DFT results

Crystal  Space group  Functional  Computed difference between the direct and fundamental G0W0 band gaps without excitonic effects [eV]
Sc2GeTe4  P2/m  G0W0@r²SCAN  0.00
yttrium orthoscandate  #73  G0W0@r²SCAN  0.03